DFT results

Compound & Space group & System & Functional & Result \\
\hline
NbTa$_2$CrC$_4$ & R3m, rhombohedral & - & r2SCAN & DOS near E$_F$ (about ±0.4 eV) 0.307 states/eV per atom; near-E$_F$ spin polarization 0.21 %; maximum local spin moment 2.239 μ_B \\
InCuPd$_4$ & C2/m, monoclinic & V$_{Pd}^{0}$ defect (next to 3 Cu, 2 In and 7 Pd), vs. pure elements, 36 atoms/cell & PBEsol & E$_f$ 1.29 eV \\